{"formula": "BaAg2", "sg": "P6/mmm", "xc": "SG4", "formation energy [eV/atom]": -0.2}
{"formula": "HgZn₅S₅Se", "sg": "P3m1, No. 156", "case": "-1.6% uniaxial strain along [0001]", "xc": "PBEsol", "median energy of the optical transitions [eV]": 5.624, "energy relative to the unstrained cell [meV/atom]": 2.070, "uniaxial stress, positive in tension [GPa]": -1.822}
{"formula": "HgCoS₂", "sg": "P6₃/mmc, No. 194", "case": "on the lattice of AuCoS2", "xc": "r2SCAN", "mean distance to the nearest neighbour [Å]": 2.256, "mean distance from the Hg site to its 2 nearest neighbours [Å]": 2.377}
{"formula": "CrCo₄Al₃", "sg": "P4/mmm, No. 123", "xc": "r2SCAN", "volume [Å³/atom]": 11}
{"formula": "kotulskite (PdTe)", "sg": "P63/mmc", "case": "+2.25% shear strain between [1-100] and [0001]", "xc": "SevenNet-0 (machine-learned potential)", "remark": "without LO-TO splitting", "highest zone-center phonon frequency [cm-1]": 102}
{"formula": "MgZn₅S₄Se₂", "sg": "P3m1, No. 156", "xc": "evGW0@PBEsol", "calculated band gap [eV]": 2.9}
{"formula": "CoCu₂Al₄", "sg": "C2/m, No. 12", "case": "+1% biaxial strain in the (001) plane", "xc": "LDA", "calculated band gap [eV]": 0.0}
{"formula": "KLaSn₂O₆", "sg": "I-42m, No. 121", "case": "+1% biaxial strain in the (001) plane", "xc": "r2SCAN+rVV10", "calculated smallest direct gap [eV]": 2.258}
{"formula": "β-NaFeO2-type MgSiN₂", "case": "+1.6% uniaxial strain along [001]", "xc": "HSE06", "volume [Å³/atom]": 11}
{"formula": "LaMnAl₆", "sg": "P4/mmm, No. 123", "case": "spins alternating (100) planes", "xc": "r2SCAN+rVV10", "calculated band gap [eV]": 0.0}
{"formula": "LaNi₄Ag", "sg": "F-43m, No. 216", "xc": "PET-OMat-S (machine-learned potential)", "shear modulus (Hill average) [GPa]": 43.45, "Young's modulus (Hill average) [GPa]": 116.3, "elastic constant C11 [GPa]": 168.8, "elastic constant C12 [GPa]": 95.51, "elastic constant C44 [GPa]": 48.71, "Poisson's ratio (Hill average)": 0.338}
{"formula": "CO₂-III", "sg": "Cmce, No. 64", "case": "at 6 GPa", "xc": "HSE06+D3", "calculated smallest direct gap [eV]": 9.332, "hole mass (harmonic mean over directions) [m_e]": 2.019}
{"formula": "Ti₂Co₃NiSiGe₃", "sg": "P1, No. 1", "case": "+2% uniaxial strain along [100]", "xc": "PBEsol", "volume [Å³/atom]": 13}
{"formula": "Rb₂CsYF₆", "sg": "Fm-3m, No. 225", "xc": "B3LYP", "onset of strong absorption (10 per μm) [eV]": 9.252, "reflectance at 589 nm [%]": 2.770, "refractive index at 589 nm": 1.399, "extinction coefficient at 589 nm": 0.000, "refractive index at 193 nm": 1.481, "extinction coefficient at 193 nm": 0.000}
{"formula": "Fe3CoN4", "sg": "P-43m", "case": "+1% biaxial strain in the (001) plane", "xc": "PET-OMat-S (machine-learned potential)", "energy relative to the unstrained cell [meV/atom]": 1.109, "mean in-plane stress, positive in tension [GPa]": 1.945}
{"formula": "RuCu₃Ga₅", "sg": "I-4m2, No. 119", "xc": "PBEsol", "volume [Å³/atom]": 15}